C (space group Fd-3m), N on C's site next to S on C's site, charge +2, spin 1/2, about C3v symmetry, nucleus: N with 3 C at 1.49 Å and 1 S at 1.98 Å, part of the defect and with the most spin by HSE06 -> principal component of A(¹⁴N) with the smallest absolute value 70.2 MHz, ¹⁴N principal hyperfine coupling constant (middle by magnitude) 70.2 MHz, ¹⁴N HFC tensor principal value of greatest magnitude 156 MHz, core-polarization correction to the ¹⁴N Fermi-contact hyperfine coupling -29.0 MHz
β-Si3N4, Mg–Ti defect pair (Mg_Si–Ti_Si), charge -1, spin 1/2, about C1 symmetry, nucleus: N with 2 Si at 1.74 Å and 1 Mg at 2.02 Å, with the most spin by HSE06 -> principal component of A(¹⁴N) with the smallest absolute value -12.3 MHz, ¹⁴N principal hyperfine coupling constant (middle by magnitude) -12.4 MHz, ¹⁴N HFC tensor principal value of greatest magnitude 95.6 MHz, core-polarization correction to the ¹⁴N Fermi-contact hyperfine coupling -35.4 MHz
beta-Ga2O3, Li–N defect pair (Li_Ga–N_O), charge +2, spin 1/2, on the Ga site with 4 O at a mean 1.84 Å and the O site with 3 Ga at a mean 1.87 Å, about C1 symmetry, nucleus: N with 2 O at 1.33 to 1.34 Å, 1 Ga at 2.06 Å and 1 Li at 2.15 Å, part of the defect and with the most spin by HSE06 -> principal component of A(¹⁴N) with the smallest absolute value 9.50 MHz, ¹⁴N principal hyperfine coupling constant (middle by magnitude) 9.79 MHz, ¹⁴N HFC tensor principal value of greatest magnitude 114 MHz, core-polarization correction to the ¹⁴N Fermi-contact hyperfine coupling -34.2 MHz
2H-AlN, Ga–Ge defect pair (Ga_Al–Ge_Al), charge 0, spin 1/2, about Cs symmetry, nucleus: N with 3 Al at 1.86 to 1.89 Å and 1 Ge at 1.99 Å, 1.99 Å from the atom with the most spin by HSE06 (remark: this charge is never the stable one) -> principal component of A(¹⁴N) with the smallest absolute value 66.3 MHz, ¹⁴N principal hyperfine coupling constant (middle by magnitude) 66.6 MHz, ¹⁴N HFC tensor principal value of greatest magnitude 83.0 MHz, core-polarization correction to the ¹⁴N Fermi-contact hyperfine coupling -4.32 MHz
wurtzite GaN (space group P63mc), interstitial Ag, charge +2, spin 1/2, about Cs symmetry, nucleus: N with 4 Ga at 1.94 to 1.95 Å, 2.76 Å from the atom with the most spin by HSE06 -> principal component of A(¹⁴N) with the smallest absolute value 3.96 MHz, ¹⁴N principal hyperfine coupling constant (middle by magnitude) 4.00 MHz, ¹⁴N HFC tensor principal value of greatest magnitude 13.4 MHz, core-polarization correction to the ¹⁴N Fermi-contact hyperfine coupling -3.00 MHz
3C-SiC, C–N defect pair (C_Si–N_C), 3C polytype, charge 0, spin 1/2, about C3v symmetry, nucleus: N with 3 Si at 1.77 Å, part of the defect, 2.72 Å from the atom with the most spin by HSE06 -> principal component of A(¹⁴N) with the smallest absolute value 14.9 MHz, ¹⁴N principal hyperfine coupling constant (middle by magnitude) 14.9 MHz, ¹⁴N HFC tensor principal value of greatest magnitude 16.6 MHz, core-polarization correction to the ¹⁴N Fermi-contact hyperfine coupling -0.12 MHz
BN (space group F-43m), O on N's site next to a vacancy of B, charge -1, spin 1/2, about Cs symmetry, nucleus: N with 4 B at 1.56 to 1.59 Å, 2.44 Å from the atom with the most spin, mean of 2 alike by HSE06 -> principal component of A(¹⁴N) with the smallest absolute value 5.08 MHz, ¹⁴N principal hyperfine coupling constant (middle by magnitude) 5.14 MHz, ¹⁴N HFC tensor principal value of greatest magnitude 12.6 MHz, core-polarization correction to the ¹⁴N Fermi-contact hyperfine coupling -2.27 MHz